{"compound": "bare Ru(0001) vs. methylated a-SiO2 as a SiOCH model (2.8 nm⁻² Si-CH3, 1.4 nm⁻² OH)", "system": "initial uptake of bis(ethylcyclopentadienyl)ruthenium after the inhibitor acetic acid (100 Pa; a full layer wherever it stays), precursor at 10 Pa", "method": "transition-state theory on r2SCAN+rVV10 (no better than guessing on published processes)", "remark": "this method missed its lab check on sticking probabilities; first steps on ideal surfaces, not a film's selectivity; one patch of a glass that a learned potential made; the slab may have a lower form; this approach missed its lab check on selectivity; uptake on Ru(0001) is rough", "lg of the substrate-to-substrate uptake rate ratio, Ru(0001) divided by SiOCH, T = 150 °C": -9.9, "lg of the substrate-to-substrate uptake rate ratio, Ru(0001) divided by SiOCH, T = 250 °C": -9.1, "lg of the substrate-to-substrate uptake rate ratio, Ru(0001) divided by SiOCH, T = 350 °C": -8.5}